Calculated properties

At the DFT (r2SCAN) level, neutral antisite Ga on the In sublattice (site 1 of 3) in Al₄GaIn₃P₈ in P3m1 (48-atom simulation cell, with respect to the elemental phases) shows a defect formation enthalpy ΔHf of -0.45 eV.
At the hybrid DFT (HSE06) level, neutral antisite Ga on the Sc sublattice (14-fold site) in Ga₂Sc₅Si in Fmmm (32-atom simulation cell, with respect to the elemental phases) (remark: doubtful: it includes the strain energy of another functional's geometry) shows a defect formation enthalpy ΔHf of 0.13 eV.